Calculated properties

Calculations on the (100) surface of Ti3VCN [Imm2] (8.1 Å film) with DFT-PBE yield a mean distance to the nearest neighbour of 2.008 Å, a distance between the film's outermost nuclei of 6.396 Å and a shortest distance between two atoms of 1.923 Å.
Calculations on a sheet of Ge<sub>2</sub>SSe [P2<sub>1</sub>/m, monoclinic] (thickness of 2 layers) with rev-vdW-DF2 yield a mean distance to the nearest neighbour of 2.477 Å, a height between the outermost atoms of 8.165 Å and a mean spacing of the layers of 5.490 Å.
With DFT-PBEsol, we obtain for epsilon-FeSi(001) (6.6 Å thick layer) (remark: doubtful) a mean distance to the nearest neighbour of 2.291 Å, a distance between the film's outermost nuclei of 5.157 Å and a shortest distance between two atoms of 2.279 Å.
Calculations on the (0001) surface of hexagonal WSi2 [P6222] (8.8 Å film) with DFT (r2SCAN) yield a mean distance to the nearest neighbour of 2.485 Å, a distance between the film's outermost nuclei of 6.737 Å and a shortest distance between two atoms of 2.427 Å.
With DFT-PBEsol, we obtain for rutile VO<sub>2</sub>(001) [P4<sub>2</sub>/mnm, tetragonal] (7.0 Å thick layer) a mean distance to the nearest neighbour of 1.820 Å, a distance between the film's outermost nuclei of 5.594 Å and a shortest distance between two atoms of 1.758 Å.
Calculations on CuPt-ordered AlGaAs<sub>2</sub>(11-20) (8.0 Å thick layer) with DFT-PBEsol yield a mean distance to the nearest neighbour of 2.445 Å, a distance between the film's outermost nuclei of 6.556 Å and a shortest distance between two atoms of 2.430 Å.
With DFT-PBE, we obtain for tetragonal LaC<sub>2</sub>(110) [I4/mmm, tetragonal] (5.6 Å thick layer) a mean distance to the nearest neighbour of 1.746 Å, a distance between the film's outermost nuclei of 2.807 Å and a shortest distance between two atoms of 1.301 Å.
Calculations on the (111) surface of L12 Ni3Mn [Pm-3m] (4.0 Å film) with DFT-PBEsol yield a mean distance to the nearest neighbour of 2.416 Å, a distance between the film's outermost nuclei of 2.224 Å and a shortest distance between two atoms of 2.394 Å.
With DFT (LDA), we obtain for the (11-20) surface of TaNbN2 [P-6m2] (7.3 Å film) a mean distance to the nearest neighbour of 2.116 Å, a distance between the film's outermost nuclei of 5.662 Å and a shortest distance between two atoms of 2.022 Å.
With DFT-PBEsol, we obtain for a (110) film of InTe (thickness ≈ 13 Å, Pb substituted for the outermost In) a mean distance to the nearest neighbour of 3.019 Å, a height between the outermost atoms of 11.02 Å and a distance from a replaced site to the nearest atom of the rest of the film of 3.049 Å.
With DFT-PBEsol, we obtain for the (100) surface of Te [Cmmm] (4.5 Å film) a mean distance to the nearest neighbour of 2.930 Å, a distance between the film's outermost nuclei of 1.900 Å and a shortest distance between two atoms of 2.930 Å.
With DFT-PBE, we obtain for the (11-20) surface of AgSbTe2 [R-3m] (6.5 Å film) a mean distance to the nearest neighbour of 2.922 Å, a distance between the film's outermost nuclei of 4.258 Å and a shortest distance between two atoms of 2.894 Å.
With DFT-PBEsol, we obtain for NaSnN(11-20) [P6<sub>3</sub>mc, hexagonal] (10.0 Å thick layer) a mean distance to the nearest neighbour of 2.193 Å, a distance between the film's outermost nuclei of 9.443 Å and a shortest distance between two atoms of 2.008 Å.
Calculations on Sc<sub>2</sub>O<sub>3</sub>(11-20) [R3m, rhombohedral] (10.2 Å thick layer) with DFT-PBEsol yield a mean distance to the nearest neighbour of 1.991 Å, a distance between the film's outermost nuclei of 9.087 Å and a shortest distance between two atoms of 1.933 Å.
With DFT-PBE, we obtain for a (111) film of AlCu<sub>3</sub> (thickness ≈ 8 Å, Sb substituted for the outermost Al) a mean distance to the nearest neighbour of 2.567 Å, a height between the outermost atoms of 7.675 Å and a distance from a replaced site to the nearest atom of the rest of the film of 2.714 Å.
With DFT-PBEsol, we obtain for Ga<sub>3</sub>PAs<sub>2</sub>(11-20) [P3m1, trigonal] (7.9 Å thick layer) a mean distance to the nearest neighbour of 2.383 Å, a distance between the film's outermost nuclei of 6.554 Å and a shortest distance between two atoms of 2.323 Å.
With PBE+D3(BJ), we obtain for a sheet of ZrTiAs<sub>2</sub>Br<sub>2</sub> [P2/m, monoclinic] (thickness of 2 layers) a mean distance to the nearest neighbour of 2.587 Å, a height between the outermost atoms of 9.579 Å and a mean spacing of the layers of 6.189 Å.
Calculations on GaSe(11-20) [P6<sub>3</sub>/mmc, hexagonal] (9.6 Å thick layer) with DFT-PBE yield a mean distance to the nearest neighbour of 2.693 Å, a distance between the film's outermost nuclei of 7.634 Å and a shortest distance between two atoms of 2.551 Å.
Calculations on a sheet of MnNi<sub>2</sub>Cl<sub>6</sub> [C2/m, monoclinic] (thickness of 2 layers) with rev-vdW-DF2 yield a mean distance to the nearest neighbour of 2.404 Å, a height between the outermost atoms of 8.594 Å and a mean spacing of the layers of 5.789 Å.
Calculations on hexagonal LiZnSb(10-10) (11.6 Å thick layer) with DFT-PBE yield a mean distance to the nearest neighbour of 2.657 Å, a distance between the film's outermost nuclei of 10.57 Å and a shortest distance between two atoms of 2.524 Å.
Calculations on RuMo(11-20) [R-3m, rhombohedral] (8.3 Å thick layer) with DFT-PBE yield a mean distance to the nearest neighbour of 2.594 Å, a distance between the film's outermost nuclei of 6.592 Å and a shortest distance between two atoms of 2.568 Å.
Calculations on theta-TaN(11-20) (4.4 Å thick layer) with DFT-PBE yield a mean distance to the nearest neighbour of 2.120 Å, a distance between the film's outermost nuclei of 2.788 Å and a shortest distance between two atoms of 2.074 Å.
With DFT-PBE, we obtain for the (001) surface of NaBiO2 [P21/m] (19.4 Å film) (remark: doubtful: the cells may differ in a second way, such as a distortion that only some of them made, so their differences needn't come from the stated change) a mean distance to the nearest neighbour of 2.225 Å, a distance between the film's outermost nuclei of 15.00 Å and a shortest distance between two atoms of 2.107 Å.
With DFT (r2SCAN), we obtain for ThAg<sub>2</sub>(11-20) [P6/mmm, hexagonal] (9.6 Å thick layer) a mean distance to the nearest neighbour of 2.940 Å, a distance between the film's outermost nuclei of 7.387 Å and a shortest distance between two atoms of 2.770 Å.